{"formula": "NiCu2Al", "sg": "I4/mmm", "xc": "OFR2", "mean density of states in a window of roughly ±0.4 eV centred on E_F [states/eV per atom]": 0.439}
{"formula": "KBiO₂ (potassium bismuth oxide)", "sg": "C2/c", "case": "Si on the Bi site (Si_{Bi}), 1 of 8 replaced", "xc": "GGA-PBEsol", "remark": "doubtful: the moment doesn't fit the electron count, so bands are partly filled on this k-mesh", "theoretical widest band gap in the vicinity of the Fermi level [eV]": 1.696, "theoretical E_gap (HOMO-LUMO) [eV]": 0.000}
{"formula": "MnFeB2", "sg": "Amm2", "xc": "GGA-PBEsol", "remark": "without LO-TO splitting", "ω_max(Γ) [cm⁻¹]": 772}
{"formula": "Ag-Cu compound Ag₅Cu₄", "sg": "Fmmm", "case": "(010) surface plane, 8.1 Å thick film", "xc": "GGA-PBEsol", "γ_surf [J/m^2]": 1.33}